compound; space group; system; theory; cell volume per atom [Å3/atom]
BaAg2SnSe3Te; P1; -3% biaxial strain in the (001) plane; PBEsol; 27.4
BeCuGaSe3; Cc; -1% biaxial strain in the (001) plane; HSE06; 20.0